InTiSeS [R3m, No. 160] / MACE-MPA-0 (machine-learned potential) / Voigt–Reuss–Hill shear modulus 17.86 GPa / Young's modulus (Voigt–Reuss–Hill average) 46.21 GPa / C11 90.46 GPa / C12 21.93 GPa / C13 20.89 GPa / C33 45.21 GPa
InCd2AgO4 [I-42m, No. 121] / DFT (PBEsol) / Voigt–Reuss–Hill shear modulus 8.00 GPa / Young's modulus (Voigt–Reuss–Hill average) 23.38 GPa / C11 108.5 GPa / C12 103.9 GPa / C13 96.40 GPa / C33 104.0 GPa
CaCu2SiS3Se [Cm, No. 8] / PET-MAD-S 1.6+D3(BJ) (machine-learned potential) / Voigt–Reuss–Hill shear modulus 17.00 GPa / Young's modulus (Voigt–Reuss–Hill average) 46.88 GPa / ν (Hill average) 0.379 / aggregate compressional wave velocity VP 4.738 km/s / shear sound speed (polycrystalline) 2.092 km/s / ΘD (elastic) 259.9 K
B4PAsSb2 [Pmm2] / DFT (PBEsol) / Voigt–Reuss–Hill shear modulus 105.5 GPa / Young's modulus (Voigt–Reuss–Hill average) 247.5 GPa / ν (Hill average) 0.173 / hardness (Vickers, empirical estimate) 15.93 GPa / aggregate compressional wave velocity VP 7.035 km/s / shear sound speed (polycrystalline) 4.425 km/s
ordered Ba0.5Sr0.25Ca0.25S [P2/m, No. 10] / PET-MAD-S 1.6+D3(BJ) (machine-learned potential) / Voigt–Reuss–Hill shear modulus 32.76 GPa / Young's modulus (Voigt–Reuss–Hill average) 81.24 GPa / ν (Hill average) 0.240 / aggregate compressional wave velocity VP 4.991 km/s / shear sound speed (polycrystalline) 2.919 km/s / ΘD (elastic) 315.0 K
GaPt2Ag4Ge [P-6m2, No. 187] / SevenNet-l3i5 (machine-learned potential) / Voigt–Reuss–Hill shear modulus 23.35 GPa / Young's modulus (Voigt–Reuss–Hill average) 65.28 GPa / C11 155.8 GPa / C12 122.6 GPa / C13 76.47 GPa / C33 123.6 GPa
Ni2NbSi2 [I4/mmm, No. 139] / PET-OMat-S (machine-learned potential) / Voigt–Reuss–Hill shear modulus 76.68 GPa / Young's modulus (Voigt–Reuss–Hill average) 202.7 GPa / C11 254.7 GPa / C12 150.5 GPa / C13 154.3 GPa / C33 282.7 GPa
MgSc3Co2 [P4/mmm] / HSE06 hybrid DFT / Voigt–Reuss–Hill shear modulus 52.87 GPa / Young's modulus (Voigt–Reuss–Hill average) 125.8 GPa / C11 149.4 GPa / C12 30.10 GPa / C13 40.50 GPa / C33 96.54 GPa
ordered MgSe0.75Te0.25 [Cm, No. 8] / PET-MAD-S 1.6 (machine-learned potential) / Voigt–Reuss–Hill shear modulus 14.70 GPa / Young's modulus (Voigt–Reuss–Hill average) 39.70 GPa / ν (Hill average) 0.351 / aggregate compressional wave velocity VP 4.329 km/s / shear sound speed (polycrystalline) 2.076 km/s / ΘD (elastic) 228.6 K
Sr3As2P [P-62m, No. 189] / DFT (PBEsol) / Voigt–Reuss–Hill shear modulus 26.84 GPa / Young's modulus (Voigt–Reuss–Hill average) 67.27 GPa / C11 79.22 GPa / C12 32.65 GPa / C13 27.41 GPa / C33 75.65 GPa
NiSr2BaO4 [C2/c, No. 15] / DFT (PBEsol) / Voigt–Reuss–Hill shear modulus 43.31 GPa / Young's modulus (Voigt–Reuss–Hill average) 111.4 GPa / highest phonon frequency at q = 0 for the cell used in the calculation 624.8 1/cm / largest local spin magnetic moment μ_spin 1.233 Bohr magnetons / ΔE_mix vs. R-3c Ba3NiO4 and R-3c Sr3NiO4 16.68 meV/atom / ν (Hill average) 0.286
GeSb2Se4 [R-3m, No. 166] / rVV10 / Voigt–Reuss–Hill shear modulus 25.65 GPa / Young's modulus (Voigt–Reuss–Hill average) 63.80 GPa / C11 90.37 GPa / C12 24.65 GPa / C13 25.81 GPa / C33 51.79 GPa
Al2InP2As [P3m1, No. 156] / GFN1-xTB (tight binding) / Voigt–Reuss–Hill shear modulus 25.74 GPa / Young's modulus (Voigt–Reuss–Hill average) 68.39 GPa / C11 107.0 GPa / C12 50.62 GPa / C13 41.32 GPa / C33 118.0 GPa
CuAuV3 [I4mm, No. 107] / PET-OMat-S (machine-learned potential) / Voigt–Reuss–Hill shear modulus 49.89 GPa / Young's modulus (Voigt–Reuss–Hill average) 136.3 GPa / C11 234.2 GPa / C12 138.3 GPa / C13 135.2 GPa / C33 239.0 GPa
ordered BaSi0.75Ge0.25O3 [P1, No. 1] / HSE06 hybrid DFT / Voigt–Reuss–Hill shear modulus 30.01 GPa / Young's modulus (Voigt–Reuss–Hill average) 76.44 GPa / highest phonon frequency at q = 0 for the cell used in the calculation 1031 1/cm / ΔE_mix vs. P212121 BaSiO3 and P212121 BaGeO3 1.797 meV/atom / ν (Hill average) 0.274 / aggregate compressional wave velocity VP 4.608 km/s
Mg3Mn2HgSe6 [P3m1] / MACE-MPA-0 (machine-learned potential) (remark: not the ground state) / Voigt–Reuss–Hill shear modulus 14.35 GPa / Young's modulus (Voigt–Reuss–Hill average) 38.87 GPa / C11 66.04 GPa / C12 38.35 GPa / C13 31.07 GPa / C33 66.32 GPa
ZnRu2W [P4/mmm, No. 123] / PET-OMat-S (machine-learned potential) / Voigt–Reuss–Hill shear modulus 89.29 GPa / Young's modulus (Voigt–Reuss–Hill average) 235.8 GPa / C11 300.1 GPa / C12 202.5 GPa / C13 164.9 GPa / C33 304.8 GPa
wurtzite boron phosphide / DFT (PBEsol) / Voigt–Reuss–Hill shear modulus 163.7 GPa / Young's modulus (Voigt–Reuss–Hill average) 371.6 GPa / C11 412.5 GPa / C12 63.37 GPa / C13 28.32 GPa / C33 464.3 GPa [expt.: BP (F-43m): shear modulus = 136 GPa, Young's modulus = 324 GPa]
Cu2InAlTe2Se2 [P1] / PET-OMAD-S (machine-learned potential) / Voigt–Reuss–Hill shear modulus 21.90 GPa / Young's modulus (Voigt–Reuss–Hill average) 58.29 GPa / ν (Hill average) 0.331 / aggregate compressional wave velocity VP 3.936 km/s / shear sound speed (polycrystalline) 1.980 km/s / ΘD (elastic) 225.1 K
AuNa5O2Te [P4/mmm, No. 123] / PET-OMAD-S (machine-learned potential) / Voigt–Reuss–Hill shear modulus 13.70 GPa / Young's modulus (Voigt–Reuss–Hill average) 36.10 GPa / C11 58.18 GPa / C12 12.77 GPa / C13 21.68 GPa / C33 71.65 GPa
LiInS2 (lithium thioindate) [P-4m2, No. 115] / PET-OMat-S (machine-learned potential) / Voigt–Reuss–Hill shear modulus 17.60 GPa / Young's modulus (Voigt–Reuss–Hill average) 45.94 GPa / C11 81.36 GPa / C12 16.08 GPa / C13 28.81 GPa / C33 48.42 GPa
Ga5P4Sb [I-4] / PET-OMat-S (machine-learned potential) / Voigt–Reuss–Hill shear modulus 44.35 GPa / Young's modulus (Voigt–Reuss–Hill average) 108.8 GPa / C11 116.7 GPa / C12 35.90 GPa / C13 45.49 GPa / C33 108.4 GPa
NiYSb [P63/mmc, No. 194] / DFT (PBEsol) / Voigt–Reuss–Hill shear modulus 41.95 GPa / Young's modulus (Voigt–Reuss–Hill average) 110.2 GPa / C11 185.6 GPa / C12 110.8 GPa / C13 66.63 GPa / C33 101.1 GPa
Zn2PbCs2S4 [C2/m, No. 12] / MACE-MPA-0+D3(BJ) (machine-learned potential) / Voigt–Reuss–Hill shear modulus 15.93 GPa / Young's modulus (Voigt–Reuss–Hill average) 40.12 GPa / ν (Hill average) 0.259 / aggregate compressional wave velocity VP 3.159 km/s / shear sound speed (polycrystalline) 1.801 km/s / ΘD (elastic) 197.4 K
ordered Mg0.25Zn0.75Se0.5S0.25Te0.25 [Pm, No. 6] / DFT (PBEsol) / Voigt–Reuss–Hill shear modulus 23.73 GPa / Young's modulus (Voigt–Reuss–Hill average) 62.67 GPa / highest phonon frequency at q = 0 for the cell used in the calculation 313.1 1/cm / ΔE_mix vs. Amm2 MgZn3Se3Te and Amm2 MgZn3S3Te 8.242 meV/atom / ν (Hill average) 0.321 / aggregate compressional wave velocity VP 4.376 km/s
InZnLa4 [P4/mmm, No. 123] / PET-MAD-S 1.6 (machine-learned potential) / Voigt–Reuss–Hill shear modulus 9.44 GPa / Young's modulus (Voigt–Reuss–Hill average) 24.83 GPa / C11 44.17 GPa / C12 29.62 GPa / C13 23.71 GPa / C33 18.67 GPa
Al2GaPSb2 [Imm2, No. 44] / PET-MAD-S 1.6 (machine-learned potential) / Voigt–Reuss–Hill shear modulus 33.21 GPa / Young's modulus (Voigt–Reuss–Hill average) 83.50 GPa / ν (Hill average) 0.257 / hardness (Vickers, empirical estimate) 5.014 GPa / aggregate compressional wave velocity VP 4.901 km/s / shear sound speed (polycrystalline) 2.802 km/s
CuZrY [P4/nmm, No. 129] / MACE-MPA-0 (machine-learned potential) / Voigt–Reuss–Hill shear modulus 19.27 GPa / Young's modulus (Voigt–Reuss–Hill average) 53.06 GPa / C11 82.99 GPa / C12 66.81 GPa / C13 65.29 GPa / C33 86.43 GPa
AlBeSiP3 [Cc, No. 9] / PET-OMat-S+D3(BJ) (machine-learned potential) / Voigt–Reuss–Hill shear modulus 58.81 GPa / Young's modulus (Voigt–Reuss–Hill average) 145.8 GPa / highest phonon frequency at q = 0 for the cell used in the calculation 598.5 1/cm / ν (Hill average) 0.239 / aggregate compressional wave velocity VP 8.316 km/s / shear sound speed (polycrystalline) 4.868 km/s
LaBr2Cl [Cmcm, No. 63] / HSE06 hybrid DFT / Voigt–Reuss–Hill shear modulus 5.76 GPa / Young's modulus (Voigt–Reuss–Hill average) 14.59 GPa / highest phonon frequency at q = 0 for the cell used in the calculation 227.9 1/cm / ν (Hill average) 0.266 / aggregate compressional wave velocity VP 2.100 km/s / shear sound speed (polycrystalline) 1.186 km/s
SnAu3 [Pmmn, No. 59] / PET-OMAD-S (machine-learned potential) / Voigt–Reuss–Hill shear modulus 20.27 GPa / Young's modulus (Voigt–Reuss–Hill average) 57.50 GPa / ν (Hill average) 0.418 / aggregate compressional wave velocity VP 3.005 km/s / shear sound speed (polycrystalline) 1.126 km/s / ΘD (elastic) 144.0 K
Zn2SCl2 [P-3m1] / PET-OMat-S+D3(BJ) (machine-learned potential) / Voigt–Reuss–Hill shear modulus 20.56 GPa / Young's modulus (Voigt–Reuss–Hill average) 52.41 GPa / C11 102.1 GPa / C12 36.56 GPa / C13 14.86 GPa / C33 46.51 GPa